## lithium rhodium silicide Li<sub>2</sub>Rh<sub>3</sub>Si<sub>5</sub> [Ibam], (021) surface
DFT-r2SCAN results
surface energy per unit area: 1.33 J/m^2

## FeSSe(110) slab [Pmn2<sub>1</sub>], treated as non-magnetic
r2SCAN+rVV10 results
surface energy per unit area: 1.11 J/m^2

## rubidium barium oxide RbBa<sub>3</sub>O<sub>2</sub> [Cmcm], (110) surface
DFT-r2SCAN results
surface energy per unit area: 0.09 J/m^2

## ordered Hf<sub>2.5</sub>Zr<sub>0.5</sub>N<sub>2</sub>(11-2) slab [C2/m]
DFT-r2SCAN results
surface energy per unit area: 1.68 J/m^2

## double perovskite AgBr<sub>6</sub>Cs<sub>2</sub>Ga(311) slab [Fm-3m]
r2SCAN+rVV10 results
remark: perhaps lowered by a distortion
surface energy per unit area: 0.25 J/m^2

## bismuth molybdenum telluride Bi<sub>2</sub>Mo<sub>3</sub>Te<sub>3</sub> [P2<sub>1</sub>/m], (001) surface
r2SCAN+rVV10 results
surface energy per unit area: 0.22 J/m^2

## ordered InAs<sub>0.125</sub>P<sub>0.875</sub>(331) slab [F-43m]
r2SCAN+rVV10 results
remark: may be polar
surface energy per unit area: 1.00 J/m^2

## Hf6Al7 [R-3m], (11-20) surface
DFT-r2SCAN results
surface energy per unit area: 1.96 J/m^2

## BiIO<sub>2</sub>Pb(130) slab [Cmcm]
DFT-r2SCAN results
surface energy per unit area: 0.31 J/m^2

## Ta2CuC [R-3m], (10-14) surface
DFT-r2SCAN results
remark: perhaps lowered by a distortion
surface energy per unit area: 1.93 J/m^2

## AgCuAl2S4 [I-42m], (001) surface
DFT-r2SCAN results
surface energy per unit area: 0.62 J/m^2

## Co2Pt [Cmcm], (311) surface
DFT-r2SCAN results
surface energy per unit area: 2.16 J/m^2

## Ag<sub>2</sub>ZnIn<sub>7</sub> intermetallic [I4/mmm], (213) surface
DFT-r2SCAN results
surface energy per unit area: 0.52 J/m^2

## KAu<sub>5</sub> intermetallic [P6/mmm], (21-31) surface
DFT-r2SCAN results
surface energy per unit area: 0.78 J/m^2

## NOV<sub>3</sub>(11-26) slab [R-3]
DFT-r2SCAN results
surface energy per unit area: 1.79 J/m^2

## tantalum boride TaB [I4<sub>1</sub>/amd], (110) surface
DFT-r2SCAN results
surface energy per unit area: 3.35 J/m^2